DFT results

compound, symmetry, theory, result
Nb12Al3Sn, "Pmmm, no. 47", r²SCAN, reflectance at 450 nm 55 %; reflectance at 550 nm 58 %; reflectance at 633 nm 59 %; reflectance at 650 nm 59 %
KNa2Ni2O4, "P2_1/c, no. 14", r²SCAN+U, C44 15.0 GPa; C55 15.4 GPa; C66 34.1 GPa; C15 3.5 GPa; C25 -3.9 GPa; C35 0.1 GPa